Simulation summary

Formula	Space group	Case	Theory	Energy relative to the unstrained cell [meV/atom]	Mean in-plane stress, positive in tension [GPa]
TiRuAl$_{2}$	F$\bar{4}$3m	+1.2% (001) biaxial strain	DFT (r2SCAN)	1.332	1.374